Simulation summary

formula  space group  theory  crystallographic density Dx [g cm⁻³]  mean distance to the closest neighbouring atom [Å]  unit-cell parameter a [Å]  average of the 12 shortest interatomic distances from the Au site [Å]
cubic AuZnZr6  No. 200  DFT (r2SCAN)  8.089  2.823  5.498  3.072